Computed values

Formula & Space group & Method & Result \\
\hline
Mg$_2$TcO$_4$ & #44 & r²SCAN & mean Bader charge (Mg) 1.75 e; mean Bader charge (Tc) 2.01 e; mean Bader charge (O) -1.38 e \\
Ca$_2$MgNi$_4$Sb$_3$ & #115 & r²SCAN & mean Bader charge (Ca) 1.40 e; mean Bader charge (Mg) 1.49 e; mean Bader charge (Ni) -0.64 e; mean Bader charge (Sb) -0.58 e \\